Task: estimate the N12 result for MgCdHg2Se4 [R3m] (R3m order with 30% unlike pairs) (remark: doubtful: it includes the strain energy of another functional's geometry).
Answer: energy per atom referenced to the R3m-ordered phase with 20% unlike pairs 0.235 meV per atom